Simulation summary

| formula | space group | system | method | remark | highest Γ-point phonon frequency [cm-1] |
|---|---|---|---|---|---|
| rhombohedral SrVF6 | R-3m, rhombohedral | biaxially strained by +2% in the (11-20) plane, cell otherwise fixed | r2SCAN meta-GGA | doubtful: the cells may differ in a second way, such as a distortion that only some of them made, so their differences needn't come from the stated change; without LO-TO splitting | 621 |
| tetragonal Li2Bi2O2SSe | P4mm, tetragonal | - | rVV10 | without LO-TO splitting | 459 |
| SnPt2S2Se4 | C2 | - | HSE06+D3(BJ) | without LO-TO splitting | 338 |
| cubic Au3Ge | Pm-3m, cubic | - | vdW-DF3-opt2 | without LO-TO splitting | 123 |
| cubic Mg6Zn2N | Fm-3m, cubic | - | PET-OMat-S (machine-learned potential) | without LO-TO splitting | 472 |
| orthorhombic K2Cu2SSe | Amm2, orthorhombic | - | r2SCAN meta-GGA | without LO-TO splitting | 409 |
| orthorhombic TaAl2 | Cmmm, orthorhombic | - | r2SCAN meta-GGA | without LO-TO splitting | 372 |
| hexagonal Mo2CSi | P63/mmc, hexagonal | same cell size and shape as Ti2CSi | HSE12 | without LO-TO splitting | 617 |